Calculated properties

When Be$_2$TeSe [I$\bar{4}$2d] is calculated with r2SCAN, the modulus of rigidity is 49 GPa and the E-modulus is 119 GPa.

When alpha-aluminum fluoride is calculated with r2SCAN, the modulus of rigidity is 70 GPa and the E-modulus is 140 GPa.

We ran r2SCAN on the Ni-Cu-Al compound NiCuAl$_2$ [Fm$\bar{3}$m] and found that its modulus of rigidity is 73 GPa and its E-modulus is 190 GPa.

When Zr$_5$TiNi$_6$As$_5$P [P2$_1$/m] is calculated with r2SCAN, the modulus of rigidity is 78 GPa and the E-modulus is 204 GPa.

When TaW2Co2NiB3 [P21/c] is calculated with r2SCAN, the modulus of rigidity is 203 GPa and the E-modulus is 507 GPa.

We ran r2SCAN on rock-salt lanthanum arsenide and found that its modulus of rigidity is 44 GPa and its E-modulus is 109 GPa.

When CaMg7Si8As16 [P1] is calculated with r2SCAN, the modulus of rigidity is 28 GPa and the E-modulus is 74 GPa.

When the calcium dysprosium oxide Ca$_3$Dy$_2$O$_6$ [C2/m] is calculated with r2SCAN, the modulus of rigidity is 63 GPa and the E-modulus is 157 GPa.

We ran r²SCAN+U on the sodium copper vanadium oxide Na$_2$CuV$_2$O$_8$ [P2$_1$] and found that its modulus of rigidity is 15 GPa and its E-modulus is 39 GPa.

We ran PBEsol on CaLa6ThC10 [P2/m] and found that its modulus of rigidity is 34 GPa and its E-modulus is 90 GPa.

When the Tb-Mg-Ni compound Tb$_2$MgNi$_2$ [P4/mbm] is calculated with r2SCAN, the modulus of rigidity is 28 GPa and the E-modulus is 75 GPa.

We ran r²SCAN+rVV10 on AgGa3Te5 [P213] and found that its modulus of rigidity is 15 GPa and its E-modulus is 38 GPa.

When triclinic La$_2$W$_2$O$_9$ is calculated with r2SCAN, the modulus of rigidity is 43 GPa and the E-modulus is 112 GPa.

When the tantalum rhenium oxide TaReO$_6$ [P2$_1$] is calculated with r2SCAN, the modulus of rigidity is 52 GPa and the E-modulus is 111 GPa.

When the yttrium aluminum carbide YAl$_3$C$_3$ [Pnma] is calculated with r2SCAN, the modulus of rigidity is 144 GPa and the E-modulus is 336 GPa.

We ran r²SCAN+D4 on Sb$_2$AsS$_2$ [C2/m] and found that its modulus of rigidity is 21 GPa and its E-modulus is 52 GPa.